Calculated properties

Within HSE06 on r²SCAN geometries, an O atom (bonded to 1 Ga and 3 Zn; 3.01 Å from the defect) at an O vacancy (charge +2; the missing O was bonded to 1 Ga and 3 Zn; nearest metals Zn at 2.2 Å, Zn at 2.3 Å, Zn at 2.3 Å, Ga at 2.7 Å and Zn at 3.2 Å) in amorphous In-Ga-Zn-O (In:Ga:Zn = 1:1:2) (remark: such values missed their lab check; a learned potential made the glass) is found to have a ¹⁷O quadrupolar coupling constant C_Q of 2.36 MHz. Within DFT (r2SCAN), an O atom (bonded to 3 In and 1 Zn; 3.70 Å from the defect) at interstitial H (charge +1; as a hydroxyl; nearest metals Zn at 2.4 Å, Zn at 2.5 Å, Zn at 2.6 Å, Zn at 2.7 Å and In at 2.7 Å) in amorphous indium-zinc oxide (1:2 In:Zn) (remark: such values missed their lab check; a learned potential made the glass) is found to have a ¹⁷O quadrupolar coupling constant C_Q of -0.65 MHz and a quadrupolar asymmetry parameter η_Q of 0.70. Within LAK on r²SCAN geometries, an O atom (neighbours Ga at 1.88 Å (which has 5 O), Zn at 2.07 Å (5 O), In at 2.08 Å (5 O), Zn at 2.27 Å (5 O); 3.16 Å from the defect) at an O vacancy (charge +2; the missing O was bonded to 3 In; nearest metals In at 2.5 Å, In at 2.6 Å, In at 3.0 Å, Zn at 3.2 Å and Zn at 3.4 Å) in amorphous In-Ga-Zn-O (In:Ga:Zn = 3:1:2) (remark: such values missed their lab check; a learned potential made the glass) is found to have a ¹⁷O quadrupolar coupling constant C_Q of 3.27 MHz and a quadrupolar asymmetry parameter η_Q of 0.84. Within LAK on r²SCAN geometries, an O atom (bonded to 3 Ga; 2.76 Å from the defect) at an O vacancy holding one H (charge -1; as H on metal; the missing O was bonded to 3 Ga; nearest metals Ga at 1.9 Å, Ga at 2.1 Å, Ga at 2.4 Å, Ga at 2.7 Å and Ga at 3.4 Å) in amorphous indium-gallium oxide (1:2 In:Ga) (remark: such values missed their lab check; a learned potential made the glass; it may ionize in a larger cell; metals trap two of the electrons, and in HSE06 such forms are almost never as stable as charge +1) is found to have a ¹⁷O quadrupolar coupling constant C_Q of 4.49 MHz. Within LAK on r²SCAN geometries, an O atom (bonded to 3 In and 1 Zn; 2.59 Å from the defect) at an O vacancy (charge 0; the missing O was bonded to 4 In; nearest metals In at 1.5 Å, In at 1.9 Å, In at 2.4 Å, In at 2.6 Å and In at 3.7 Å) in amorphous In-Ga-Zn-O (In:Ga:Zn = 10:1:1) (remark: such values missed their lab check; a learned potential made the glass; includes a lasting rearrangement of the glass) is found to have a ¹⁷O quadrupolar coupling constant C_Q of -2.58 MHz. Within LAK on r²SCAN geometries, an O atom (bonded to 2 In and 2 Zn; 3.46 Å from the defect) at an O vacancy (charge 0; the missing O was bonded to 2 In, 1 Ga and 1 Zn; nearest metals In at 1.7 Å, Zn at 1.9 Å, Ga at 2.1 Å, In at 2.7 Å and Zn at 3.7 Å) in amorphous In-Ga-Zn-O (In:Ga:Zn = 2:1:3) (remark: such values missed their lab check; a learned potential made the glass) is found to have a ¹⁷O quadrupolar coupling constant C_Q of 3.04 MHz. Within r²SCAN with semicore states, an O atom (bonded to 1 In and 3 Zn at 1.95 to 2.22 Å) in amorphous indium-zinc oxide (1:5 In:Zn) (defect-free, quenched sample 3) (remark: such values missed their lab check; a learned potential made the glass) is found to have a ¹⁷O quadrupolar coupling constant C_Q of -2.15 MHz. An O atom (bonded to 1 In and 2 Ga; 3.03 Å from the defect) at an O vacancy holding one H (charge -1; as H on metal; the missing O was bonded to 2 In, 1 Ga and 1 Zn; nearest metals Zn at 1.8 Å, Ga at 2.0 Å, In at 2.2 Å, In at 2.6 Å and In at 3.3 Å) in amorphous In-Ga-Zn oxide (In:Ga:Zn = 3:2:1) was studied in LAK on r²SCAN geometries (remark: such values missed their lab check; a learned potential made the glass; it may ionize in a larger cell; metals trap two of the electrons, and in HSE06 such forms are almost never as stable as charge +1; includes a lasting rearrangement of the glass), where its ¹⁷O quadrupolar coupling constant C_Q equals 5.20 MHz. An O atom (bonded to 2 Ga and 1 Zn; 3.63 Å from the defect) at interstitial H (charge -1; as a hydroxyl; nearest metals In at 2.5 Å, Zn at 2.6 Å, In at 2.7 Å, In at 2.7 Å and Zn at 2.8 Å) in amorphous In-Ga-Zn-O (In:Ga:Zn = 1:2:1) was studied in LAK on r²SCAN geometries (remark: such values missed their lab check; a learned potential made the glass; it may ionize in a larger cell; metals trap two of the electrons, and in HSE06 such forms are almost never as stable as charge +1; includes a lasting rearrangement of the glass), where its ¹⁷O quadrupolar coupling constant C_Q equals 4.70 MHz. An O atom (bonded to 3 In and 1 Zn; 3.12 Å from the defect) at interstitial H (charge -1; as H on metal; nearest metals Zn at 1.7 Å, In at 1.9 Å, Zn at 2.5 Å, Ga at 2.9 Å and In at 3.2 Å) in amorphous In-Ga-Zn-O (In:Ga:Zn = 5:1:3) was studied in HSE06 on r²SCAN geometries (remark: such values missed their lab check; a learned potential made the glass; usually not the lowest form at this charge), where its ¹⁷O quadrupolar coupling constant C_Q equals 2.76 MHz. Within HSE06 on r²SCAN geometries, an O atom (bonded to 1 In and 2 Ga; to 1 In and 3 Ga without the defect; 3.11 Å from the defect) at an O vacancy (charge 0; the missing O was bonded to 1 In, 1 Ga and 1 Zn; nearest metals In at 1.8 Å, Ga at 2.0 Å, Zn at 2.2 Å, In at 3.3 Å and In at 3.5 Å) in amorphous In-Ga-Zn-O (In:Ga:Zn = 2:3:1) (remark: such values missed their lab check; a learned potential made the glass; includes a lasting rearrangement of the glass) is found to have a ¹⁷O quadrupolar coupling constant C_Q of 5.76 MHz. An O atom (bonded to 3 In; 2.86 Å from the defect) at an O vacancy (charge +2; the missing O was bonded to 2 In and 1 Ga; nearest metals Ga at 2.0 Å, In at 2.2 Å, In at 2.6 Å, In at 3.0 Å and Ga at 3.4 Å) in amorphous indium-gallium oxide (2:1 In:Ga) was studied in DFT (r2SCAN) (remark: such values missed their lab check; a learned potential made the glass), where its ¹⁷O quadrupolar coupling constant C_Q equals 3.84 MHz and its quadrupolar asymmetry parameter η_Q equals 0.54.